{"formula": "Pnnm Bi2O2S(110) grown on P-3m1 Ge2Sb2Te5(0001)", "xc": "r2SCAN+rVV10", "ideal work of separation [J m⁻²]": 0.29, "shortest film–substrate distance [Å]": 3.30, "interface dipole Δ [eV]": -0.02}
{"formula": "Pm-3n Mo3Si(100) grown on Fm-3m CaTe(100)", "xc": "r2SCAN+rVV10", "remark": "this method failed a lab check: work of separation", "ideal work of separation [J m⁻²]": 1.19}
{"formula": "amorphous Be0.7Y0.3O1.15 on monolayer MoS2", "xc": "r²SCAN", "remark": "a learned potential made the glass; this method failed its lab check", "density of the dielectric [g/cm^3]": 3.701, "optical permittivity of the dielectric": 3.163}
{"formula": "Fd-3m MgCu2(110) grown on Pnma Sb2Se3(100)", "xc": "r2SCAN+rVV10", "remark": "this method failed a lab check: work of separation", "ideal work of separation [J m⁻²]": 1.52}
{"formula": "interface between Al(001) and TiO2(101) (anatase type)", "xc": "r2SCAN+rVV10", "interfacial separation [Å]": 2.05}
{"formula": "Pm-3m TiRu(111) grown on P63/mmc C(0001)", "xc": "r2SCAN+rVV10", "ideal work of separation [J m⁻²]": 1.26, "shortest film–substrate distance [Å]": 2.28, "work function of the film minus that of the substrate [eV]": -0.06}
{"formula": "YGa6/Si(111) Schottky contact", "xc": "r2SCAN with HSE06 band edges", "remark": "this method failed its lab check", "n-type Schottky barrier height [eV]": 0.40, "p-type Schottky barrier height [eV]": 0.71}
{"formula": "Pm-3m NbO(100) grown on P4/nmm NdOCl(001)", "xc": "r2SCAN+rVV10", "shortest film–substrate distance [Å]": 2.75, "interface dipole Δ [eV]": 0.42}
{"formula": "Ir on β-Ga2O3(100)", "xc": "r²SCAN", "areal energy density of the interface [J m⁻²]": 3.12}
{"formula": "I4/mmm Rb2HgO2(101)/I41/amd YVO4(100) interface", "xc": "r2SCAN+rVV10 with HSE06 band edges", "valence band discontinuity ΔE_v (positive if higher in the film) [eV]": 2.32, "conduction band discontinuity ΔE_c (positive if higher in the film) [eV]": 1.26}
{"formula": "Immm Nb3B4(101) grown on R-3 MgTiO3(10-14)", "xc": "r2SCAN+rVV10", "remark": "this method failed a lab check: work of separation", "ideal work of separation [J m⁻²]": 1.73}
{"formula": "junction between β-Ga2O3 and β-Ga1.75Al0.25O3 on a (001) β-Al0.75Ga1.25O3 substrate", "xc": "a dielectric-dependent hybrid+SOC", "remark": "this method failed a lab check: barrier for holes", "valence band discontinuity ΔE_v (positive if higher in the first layer) [eV]": 0.004}